Computed values

Sn$_{2}$TeS$_{2}$ [C2/m] / LDA / mean density of states in a window of roughly ±0.4 eV centred on E$_{F}$: 0.376 states/eV per atom / maximum zone-centre phonon frequency ω$_{max}$ of the modelled cell: 254.2 cm^-1
Ge4SnSi2C [Pm] / r2SCAN / ΔE$_{f}$: 0.40 eV atom⁻¹
ordered Sc$_{0.5}$In$_{0.5}$N [P$\bar{3}$m1] / PBEsol (remark: without LO-TO splitting) / highest-frequency Γ mode without LO–TO splitting: 621 cm^-1
MoNb$_{2}$ [Cmcm] / vdW-DF3-opt2 / mean density of states in a window of roughly ±0.2 eV centred on E$_{F}$: 0.823 states/eV per atom